A Vac(S)^{0} center in La2OS2 (space group Ibam, #72) (30-atom cell, from the pure elements) was studied in SCAN+rVV10 (remark: doubtful: it includes the strain energy of another functional's geometry), where its formation energy E_f equals 4.43 eV.